the process that consumes RhCl(PF3)2(g) and 2 Al(CH3)3(g) to deposit RhAl(s) and evolve Al(CH3)2Cl(g), 2 PF3(g) and 4 CH3(g) was studied in CCSD(T) with measured sublimation enthalpies and rev-vdW-DF2's formation energy of the solid, where its reaction enthalpy at 298 K equals 3.10 eV.